[r²SCAN with semicore states] amorphous Ga-Zn oxide (Ga:Zn = 5:1), O atom (bonded to 3 Ga at 1.84 to 1.94 Å) (the highest in coupling of 3 such), defect-free, quenched sample 1 (remark: such values missed their lab check; a learned potential made the glass): C_Q(¹⁷O) = 6.74 MHz
[LAK on r²SCAN geometries] amorphous In-Ga-Zn oxide (In:Ga:Zn = 1:3:2), O atom (bonded to 1 In and 2 Ga; to 1 In and 3 Ga without the defect; 3.60 Å from the defect) at interstitial H (charge +1; as a hydroxyl; nearest metals Zn at 2.4 Å, Ga at 2.4 Å, In at 2.7 Å, Zn at 3.1 Å and In at 3.1 Å) (remark: such values missed their lab check; a learned potential made the glass): C_Q(¹⁷O) = 3.92 MHz
[LAK on r²SCAN geometries] a-InGaZnO (In:Ga:Zn = 10:1:1), O atom (bonded to 4 In at 2.17 to 2.59 Å), non-defective cell, melt-quench realization 2 (remark: such values missed their lab check; a learned potential made the glass): C_Q(¹⁷O) = 2.62 MHz
[LAK on r²SCAN geometries] a-InGaZnO (In:Ga:Zn = 5:1:6), O atom (bonded to 1 In and 3 Zn; 3.32 Å from the defect) at an O vacancy (charge 0; the missing O was bonded to 1 In, 1 Ga and 1 Zn; nearest metals Ga at 1.5 Å, Zn at 1.7 Å, In at 2.4 Å, Zn at 3.2 Å and In at 3.7 Å) (remark: such values missed their lab check; a learned potential made the glass): C_Q(¹⁷O) = 1.25 MHz